At the r2SCAN level, GaMnFe$_{2}$ (I4/mmm, tetragonal) shows a resistivity–mean free path product along the worst axis of 9.62 ×10⁻¹⁶ Ω m² and a degree of spin polarization of the current of 71 %. According to r2SCAN, Sc2W4Al3C3 (C2/c) has a resistivity–mean free path product along the worst axis of 27.6 ×10⁻¹⁶ Ω m². According to r2SCAN, TiHfSi (P-62m, hexagonal) has a resistivity–mean free path product along the worst axis of 54.4 ×10⁻¹⁶ Ω m². According to r2SCAN, NdPdP (P63/mmc) has a resistivity–mean free path product along the worst axis of 79.3 ×10⁻¹⁶ Ω m².